Calculated properties

HSE06 on r2SCAN geometries predicts that an O atom (bonded to 3 In and 1 Ga; 3.13 Å from the defect) at interstitial H (charge -1; as H on metal; nearest metals Zn at 1.7 Å, Ga at 1.7 Å, Ga at 3.1 Å, In at 3.4 Å and In at 3.4 Å) in glassy InGaZnO4 (remark: such values missed their lab check; a learned potential made the glass; usually not the lowest form at this charge; includes a lasting rearrangement of the glass; the sign means little, as η is near 1) has a quadrupole coupling C_Q of ¹⁷O of 3.81 MHz.